Computed values

* (001)Si/SiO<sub>2</sub> structure, Si atom (bonded to 2 O at 1.62 to 1.63 Å and 2 Si at 2.40 to 2.43 Å; 1.4 Å from the defect's centre; 0.1 Å into the amorphous SiO2 from the interface) at an O vacancy (charge 0; 1.4 Å into the amorphous SiO2 from the interface) in a stack: HSE06 (remark: one small model of the interface) ground-state IAO charge of Si 0.96 e